At the r2SCAN+SOC level, CdGa₄P₄Se [R3m, rhombohedral] (uniaxial strain ∥ [0001]: -1%) shows a calculated energy band gap of 1.56 eV.

According to r²SCAN, Si₂CGe [P4̄m2, tetragonal] (uniaxially strained by -1.5% along [100], zero transverse strain) has an average nearest-neighbor distance of 2.096 Å, a distance from germanium to the closest atom in its first coordination shell of 2.278 Å and a longest center-to-vertex distance in the Ge coordination polyhedron of 2.297 Å.

At the r²SCAN level, ordered Cd₀.₂Hg₀.₈S₀.₂Se₀.₈ [I4̄m2, tetragonal] shows a lattice parameter along the a axis of 4.334 Å, a length of lattice vector c of 30.54 Å, a theoretical density of 7.311 g cm⁻³ and an average nearest-neighbor distance of 2.640 Å.

At the SevenNet-l3i5 (machine-learned potential) level, ordered WGe₀.₂₅Si₁.₇₅ [Pmm2, orthorhombic] (remark: without LO-TO splitting) shows a top zone-centre optical mode of 469 cm^-1.